{"compound": "Hg2 O8 Ti3", "space_group": "C2/c, #15", "method": "DFT (r2SCAN)", "ρ_calc [g/cm3]": 6.75, "energy of cohesion [eV per atom]": 5.24}
{"compound": "Ti16V7SiO40", "space_group": "P-1", "method": "r2SCAN+U", "E_form [eV per atom]": -3.03}
{"compound": "Ga2Al2GeSb2Te", "space_group": "P21212", "method": "r2SCAN+rVV10", "rigidity modulus [GPa]": 33, "Young's modulus [GPa]": 82}
{"compound": "As2 Ga8 In4 O23", "space_group": "P321, #150", "system": "(0001) surface", "method": "r2SCAN+rVV10", "semilocal IP [eV]": 9.62, "electron affinity χ from a semilocal functional [eV]": 7.98}
{"compound": "LiMgFe4As4", "space_group": "P4mm", "system": "(001) surface, slab: large", "method": "RPBE", "RPBE adsorption energy of COOH [eV]": 0.33, "RPBE adsorption energy of HCOO [eV]": 0.25, "COOH adsorption energy minus HCOO adsorption energy using the RPBE functional [eV]": 0.08}
{"compound": "B6 Mg2 Rh1", "space_group": "Pbam, #55", "system": "neutral Mg vacancy defect, Mg-rich", "method": "DFT (r2SCAN)", "formation enthalpy [eV]": 2.72}
{"compound": "Nb2MoCN2", "space_group": "Amm2", "system": "(015) surface", "method": "DFT (PBEsol)", "surface energy σ [J/m^2]": 3.12}
{"compound": "F25 Li2 Mg22 N7", "space_group": "P4/mmm, #123", "method": "r2SCAN+rVV10", "magnetic moment [Bohr magnetons per atom]": 0.00}
{"compound": "RbNbSe2", "space_group": "P63/mmc", "method": "G0W0 with spin-orbit coupling", "calculated band gap [eV]": 1.03}
{"compound": "CeSc2In9(BO3)12", "space_group": "P312", "method": "DFT (r2SCAN)", "compression modulus [GPa]": 169}
{"compound": "Mn1 S35 W18", "space_group": "P3m1, #156", "method": "hybrid DFT (HSE06)", "calculated band gap [eV]": 1.47}
{"compound": "Ti2Ga2O", "space_group": "P63/mmc", "method": "DFT (r2SCAN)", "V/N [A^3/atom]": 14.0}
{"compound": "Be1 H1 N2 O1 Re1", "space_group": "Pm, #6", "system": "scheme: MBD-FI, parts: layers", "method": "HSE06 without dispersion (on r2SCAN+rVV10's structures)", "exfoliation energy (HSE06, no vdW correction) [meV Å⁻²]": 54.0}
{"compound": "Se1 Si4 Zr3", "space_group": "I4̄m2, #119", "method": "DFT (r2SCAN)", "compression modulus [GPa]": 125}
{"compound": "RbBa6SrBi3Te3", "space_group": "R3", "method": "hybrid DFT (HSE06)", "calculated band gap [eV]": 1.66}
{"compound": "C12 Cs1 N12 O12 Rb11", "space_group": "C2, #5", "method": "r2SCANh", "ρ_calc [g/cm3]": 2.97, "signed distance to the hull of all other phases (positive above) [meV/atom]": 38}